Simulation summary

Task: estimate the HSE06 result for 1:2 ordered perovskite Ba3CaO9Ta2.
Answer: volume 14.7 Å³ per atom

Q: What does r2SCAN give for the (111) surface of TiO2-II (Pbcn)?
A: The surface energy is 1.05 J/m².
When TiO2 (rutile, P42/mnm) is measured, the mean surface energy is 2.2 J/m² (surface enthalpy).

Q: What does HSE06 give for Ba2YFeO5 (P21/c)?
A: The calculated least direct gap is 4.39 eV.

Task: estimate the r2SCAN result for CoFe14Ge (Cmmm, orthorhombic).
Answer: shear modulus 75 GPa and Young's modulus 196 GPa

Q: What does r2SCAN give for Ga4Sb2SeSn (I-42m, tetragonal)?
A: The density is 5.36 g/cm³, the energy above competing phases is 44 meV/atom and the cohesive energy is 3.01 eV/atom.

Q: What does r2SCAN+U give for Cs2F5Mn (P4/mmm, tetragonal)?
A: The shear modulus is 13 GPa and the Young's modulus is 33 GPa.

Q: What does r2SCAN+rVV10 give for KBS2 (R-3c)?
A: The formation energy is -1.01 eV per atom.

Q: What does HSE06 give for LaO4Ta (P2/c, monoclinic)?
A: The calculated least direct gap is 5.82 eV.